DFT results

DFT (r2SCAN) run on GaTi₄B₆ [Pmmm, no. 47] (remark: the magnetic order is undecided) finished: magnetic moment = 0.02 Bohr magnetons per atom